DFT results

We ran GGA-PBEsol on cubic Ca4SO3 (Pm-3m) (remark: doubtful: the cell and its end members may not have kept one structure) and found that its E_mix (ref. CaO and CaS, both Fm-3m) is 247.6 meV atom⁻¹.